Computed values

| crystal | space group | system | theory | remark | result |
|---|---|---|---|---|---|
| one H2O molecule on free-standing graphene with a divacancy | - | - | rev-vdW-DF2 on r2SCAN+rVV10 geometries | r2SCAN+rVV10 missed its lab check on the few such cases measured; bonds of the sheet break open; one such state, which may not be the lowest | energy relative to the free gas (dissociated and chemisorbed) -4.19 eV |
| low-density amorphous InGaZnO₄ (4.75 g/cm³) | - | Zn atom (bonded to 4 O at 1.89 to 2.03 Å), defect-free, quenched sample 2 | r2SCAN | such values missed their lab check; a learned potential made the glass; the sign means little, as η is near 1 | ⁶⁷Zn quadrupole coupling C_Q (eQV_zz/h) -19.2 MHz; EFG asymmetry parameter η 0.94 |
| amorphous In-Ga-Zn oxide (In:Ga:Zn = 2:1:3) | - | Ga atom (bonded to 4 O; 3.64 Å from the defect) at an O vacancy (charge 0; the missing O was bonded to 2 In, 1 Ga and 1 Zn; nearest metals In at 1.9 Å, In at 2.2 Å, Ga at 2.4 Å, Zn at 3.0 Å and Zn at 3.4 Å) | r2SCAN | not checked against measurements; a learned potential made the glass; includes a lasting rearrangement of the glass; with the core hole its sign may differ | initial-state Ga 1s core-level shift (CLS) from the mean Ga binding energy in the defect-free film -0.03 eV; initial-state Ga 1s core-level shift (CLS) from the same atom's binding energy in the pristine structure 0.10 eV |
| 4H-SiC | P63mc | Si on C's site next to interstitial H, 4H polytype, charge 0, spin 1/2, on the hexagonal site of C, about Cs symmetry, nucleus: C with 4 Si at 1.87 to 1.90 Å, 4.78 Å from the atom with the most spin | DD-PBE0 on HSE06 geometries | this charge is never the stable one | ¹³C Fermi contact term a 18.3 MHz; anisotropic ¹³C HFC A_aniso (A∥ = A_iso + 2A_aniso) 3.01 MHz; spin density integrated over the atom's Voronoi cell 0.032 electrons |
| beta-Si3N4 | P63/m | O on N's site next to a vacancy of N, charge -1, spin 1/2, on the N site with 3 Si at a mean 1.73 Å and the N site with 3 Si at a mean 1.74 Å, about Cs symmetry, nucleus: Si with 2 N at 1.90 to 1.91 Å and 2 Si at 2.33 Å, with the most spin | DD-PBE0 on HSE06 geometries | - | spin density integrated over the atom's Voronoi cell 0.604 electrons |
| gas-phase reaction Sc(OtBu)3 + NH3 → Sc(NH2)(OtBu)2 + tBuOH | - | - | PBE0-D3(BJ) | - | size of the imaginary frequency along the reaction coordinate at the transition state 667 cm^-1; RTS(N-H) for bond breaking 1.454 Å; RTS(Sc-O) for bond breaking 2.127 Å; length of the incipient O-H bond at the first-order saddle point 1.118 Å; length of the incipient Sc-N bond at the first-order saddle point 2.147 Å |
| [Pd(H₂O)₄]²⁺(aq) + C₃H₄N₂(aq) ⇌ [Pd(C₃H₄N₂)(H₂O)₃]²⁺(aq) + H₂O | - | ligand, in any protonation state: imidazole | DLPNO-CCSD(T)/CBS//B3LYP-D4 plus ωB97M-V/SMD solvation with no outer waters | the same calculation in ωB97M-V/SMD missed its lab check; the method's mean absolute error on like measurements is 9.5 log units | log stability constant (log₁₀ K) at 25 °C 14.1 |
| gas-phase reaction SiEt4 → SiHEt3 + C2H4 | - | - | ωB97M-V//PBE0-D3(BJ) | not checked against measurements | 298 K reaction enthalpy 131.0 kJ/mol; Gibbs free energy change of the reaction at 298 K and 1 bar 81 kJ/mol; Gibbs free energy change of the reaction at 500 K and 1 bar 45 kJ/mol; Gibbs free energy change of the reaction at 700 K and 1 bar 11 kJ/mol |